Simulation summary

When LuNiPd₃In in R3m, #160 is calculated with r²SCAN, the mean density of states in a window of roughly ±0.2 eV centred on EF is 0.562 states/eV per atom.